Task: estimate the transition-state theory on optB88-vdW//r²SCAN+rVV10 result for (cyclopentadienyl)tris(dimethylamido)hafnium adsorbed on amorphous SiO$_2$ with a methylated surface, used as a model of SiOCH, having 2.8 Si-CH$_3$ and 1.4 OH per square nanometer (1.45 nm² cell) (remark: not checked against measurements; one patch of a glass that a learned potential made; the slab may have a lower form).
Answer: Arrhenius E$_{des}$ for intact molecular desorption at 250 °C 1.11 eV, log10(k$_{des}$/s⁻¹) for molecular desorption at 150 °C 6.4, log10(k$_{des}$/s⁻¹) for molecular desorption at 250 °C 8.9, log10(k$_{des}$/s⁻¹) for molecular desorption at 350 °C 10.6 and log10(k$_{des}$/s⁻¹) for molecular desorption at 450 °C 11.9